Computed values

Within r2SCAN meta-GGA, Ag$_{6}$VF$_{12}$ (R$\bar{3}$, no. 148) is found to have a shortest V–F distance of 1.82 Å and a shortest Ag–F distance of 2.17 Å. Within r2SCAN meta-GGA, KGd2CuS4 (Cmcm) (at 600 K) is found to have a frequency at 50% cumulative lattice thermal conductivity of 44 cm-1 and a frequency at 90% cumulative lattice thermal conductivity of 90 cm-1. Within r2SCAN + SOC, electrons in ZnGa$_{2}$Se$_{2}$S$_{2}$ (C2, no. 5) is found to have a Seebeck coefficient at 300 K and a carrier concentration of 1e+18 cm⁻³ of -295 μV K⁻¹, a Seebeck coefficient at 300 K and a carrier concentration of 1e+19 cm⁻³ of -122 μV K⁻¹ and a Seebeck coefficient at 300 K and a carrier concentration of 1e+20 cm⁻³ of -36 μV K⁻¹. Zn$_{4}$InGaO$_{7}$ (P6$_{3}$/mmc, no. 194) was studied in r2SCAN + SOC, where its thermopower S (undoped, T = 900 K) equals -713 μV K⁻¹. Y6MnSn2S14 (P3) was studied in r2SCAN meta-GGA, where its root-mean-square displacement of sulfur along the c axis at 298 K equals 0.097 Å and its rms displacement of S perpendicular to c at 298 K equals 0.096 Å. Holes in As$_{2}$Te$_{5}$ (C2/m, no. 12) was studied in r2SCAN + SOC (remark: The undoped crystal's own electrons and holes change the coefficient by 10 μV/K or more up to 10²⁰ per cm³ at 300 K, up to 10²⁰ at 600 K and up to 10²¹ at 900 K, and the second set's often at heavier doping and lower temperature too. Those values, of which some even have their sign reversed, hang on the overlap, and on giving electrons and holes the same relaxation time. r2SCAN can close a real gap. HSE06 gives these bands no gap), where its Seebeck coefficient at 300 K and a carrier concentration of 1e+18 cm⁻³ equals 15 μV K⁻¹, its Seebeck coefficient at 300 K and a carrier concentration of 1e+19 cm⁻³ equals 23 μV K⁻¹, its Seebeck coefficient at 300 K and a carrier concentration of 1e+20 cm⁻³ equals 62 μV K⁻¹ and its Seebeck coefficient at 300 K and a carrier concentration of 1e+21 cm⁻³ equals 39 μV K⁻¹. In$_{2}$AlP$_{3}$ (I$\bar{4}$m2, no. 119) (300 K) was studied in r2SCAN meta-GGA, where its κ$_{lat}$ (a axis) equals 38 W m-1 K-1, its lattice thermal conductivity κ$_{l}$ in the b direction equals 38 W m-1 K-1 and its κ$_{lat}$ (c axis) equals 26 W m-1 K-1. Within r2SCAN meta-GGA, Ca$_{2}$ZnGe$_{2}$O$_{7}$ (P$\bar{4}$2$_{1}$m, no. 113) is found to have an ordinary index of refraction n$_{o}$ (E ⊥ c) of 1.765 and a refractive index n$_{c}$ (E ∥ c) of 1.772.